Computed values

Ga2Na2GeO6 [C2/m], vacant O site (Va_O), Wyckoff 8j, x = 0.22, y = 0.16, z = 0.69 / HSE06 (remark: further charges may be stable) / transition level above valence band (+2/+1) 3.07 eV / transition level below conduction band (+2/+1) 2.08 eV / transition level above valence band (+1/0) 3.22 eV / transition level below conduction band (+1/0) 1.93 eV